DFT-LDA run on trigonal Ti₃Se₄Te₂ (P3̄m1) finished: N(E) within ~0.4 eV of EF = 0.416 states/eV per atom
DFT (PBEsol) run on BaPbS2 (R-3m), (11-20) surface, 8.7 Å film finished: E_vac − E_CBM = 2.1 eV
PBE+D3(BJ) run on bismuthinite (Bi2S3) (Pnma), sheet, 1 layer finished: calculated minimum vertical band gap = 1.621 eV [experiment: Bi2S3 (Pnma): smallest direct gap 1.7 eV (electrodeposited film)]
DFT-LDA run on trigonal ordered W₀.₅Mo₀.₅S₁.₅Se₀.₅ (P3m1), molybdenum-site rhenium, 1 in 4 finished: calculated max. energy gap near EF = 0.442 eV, calculated gap between the highest occupied and lowest unoccupied levels = 0.000 eV